Computed values

TlRb3O3 (space group P2_1/c, #14)
functional: r2SCAN
G: 10 GPa
modulus of elasticity in tension: 28 GPa

ScV2Ga4 (space group I4/mmm)
functional: r2SCAN
G: 84 GPa
modulus of elasticity in tension: 200 GPa

GdAu (space group Pm-3m)
functional: r2SCAN
G: 32 GPa
modulus of elasticity in tension: 85 GPa

Ag2Ca (space group P6_3/mmc, #194)
functional: r2SCAN
G: 20 GPa
modulus of elasticity in tension: 54 GPa